First-principles data

hybrid DFT (HSE06) run on calcium copper antimonide (CaCu₄Sb₂) [R-3m, No. 166] finished: lowest ω_opt(Γ) (< 0 if imaginary) = 29.28 cm⁻¹
DFT (r2SCAN) run on Ba₂SrP₂O₆ [C2/m, No. 12], in the Ba₂SrB₂O₆ lattice finished: lowest ω_opt(Γ) (< 0 if imaginary) = -554.6 cm⁻¹
BEEF-vdW run on Heusler Ni₂CuSb finished: mean density of states in a window of roughly ±0.2 eV centred on E_F = 0.540 states/eV per atom, mean magnitude of the group velocity on the Fermi surface = 5.870 10⁵ m/s
DFT (PBEsol) run on Ta3Pt [Pm-3n] finished: lowest ω_opt(Γ) (< 0 if imaginary) = 64.89 cm⁻¹